Simulation summary

## uncoated θ-TaN(0001) whose outermost layer is Ta, ordered monolayer of the thiol C12H26S (R-SH → RS* + ½ H2, R = dodecyl), 5.38 molecules/nm², 2 per cell
rev-vdW-DF2 results
remark: this kind of calculation missed its lab check; such tilts were far too large
average cant angle of the tails, measured from the surface normal: 24.5 °

## adsorbate-free Ni(111) surface, ordered monolayer of the phosphonic acid C7H9O3P (R-PO(OH)2 → RPO3H* + ½ H2, R = benzyl), 3.85 molecules/nm², 2 per cell
rev-vdW-DF2 results
remark: this kind of calculation missed its lab check; such tilts were far too large
average cant angle of the tails, measured from the surface normal: 52.5 °

## (0001) face of 4H-SiC fully covered with OH, one on each surface Si atom, ordered monolayer of the silanetriol C4H12O3Si (O-H* + R-Si(OH)3 → O-Si(OH)2R* + H2O, R = butyl), 4.88 molecules/nm², 2 per cell
rev-vdW-DF2 results
remark: this kind of calculation missed its lab check; on the hexagonally stacked one of this polytype's two terraces; such tilts were far too large; the silanes aren't cross-linked
average cant angle of the tails, measured from the surface normal: 11.5 °

## bare NiAl(110), ordered monolayer of the carboxylic acid C13H10O2 (R-COOH → RCOO* + ½ H2, R = biphenyl-4-yl), 3.46 molecules per nm², 2 per cell
rev-vdW-DF2 results
remark: this kind of calculation missed its lab check; such tilts were far too large
average cant angle of the tails, measured from the surface normal: 29 °